Calculated properties

We ran vdW-DF2 on VFe4AlSi2 (space group R-3m) (R-3m order with 50% unlike pairs) (remark: doubtful: it includes the strain energy of another functional's geometry) and found that its energy relative to the R-3m order with 100% unlike pairs is 43.29 meV/atom. When MnFeCo4Ga2 (space group R3m, No. 160) (R3m configuration, 50% heteroatomic pairs) is calculated with MACE-MPA-0 (machine-learned potential), the energy relative to the R-3m order with 100% unlike pairs is 56.23 meV/atom.